Calculated properties

- low-density amorphous InGaZnO4 (5.53 g/cm³), H atom (neighbours Ga at 1.67 Å (which has 4 O), Ga at 1.97 Å (4 O); nearest O at 2.48 and 2.58 Å) at interstitial H (charge -1; as H on metal; nearest metals Ga at 1.7 Å, Ga at 2.0 Å, Zn at 2.9 Å, Ga at 2.9 Å and Ga at 3.4 Å): LAK on r2SCAN geometries (remark: such values missed their lab check, which had only other elements; a learned potential made the glass; usually not the lowest form at this charge; includes a lasting rearrangement of the glass) nuclear quadrupole coupling constant C_Q of ²H 0.071 MHz, electric-field-gradient (EFG) asymmetry η 0.02
- gas-phase reaction Ir(acac)(cod) → Ir(cod) + acac, acac: acetylacetonate, cod: 1,5-cyclooctadiene: rev-vdW-DF2//PBE0-D3(BJ) (remark: not checked against measurements) molar reaction enthalpy at 298 K 478.1 kJ mol⁻¹
- gaseous WH2F, name: fluorodihydridotungsten: ωB97X-D3(BJ) vibrational wavenumber in the harmonic approximation (mode 1 out of 6, lowest first) 262 1/cm, vibrational wavenumber in the harmonic approximation (mode 2 out of 6, lowest first) 461 1/cm, vibrational wavenumber in the harmonic approximation (mode 3 out of 6, lowest first) 636 1/cm, vibrational wavenumber in the harmonic approximation (mode 4 out of 6, lowest first) 710 1/cm, vibrational wavenumber in the harmonic approximation (mode 5 out of 6, lowest first) 1980 1/cm, vibrational wavenumber in the harmonic approximation (mode 6 out of 6, lowest first) 1995 1/cm
- OH-terminated amorphous SiO2 (4.1 OH nm⁻²), band of the bend of OH bonded to Si (the highest in wavenumber of 4 such; one mode per cell) at the reacting site before the step O-H* + SiMe3(NMe2) → O-SiMe2(NMe2)* + CH4, 1.5 nm² supercell: rev-vdW-DF2 (remark: not checked against measurements; one small patch, and a learned potential made the glass) per-cell infrared absorption intensity for light polarized normal to the surface 22 km/mol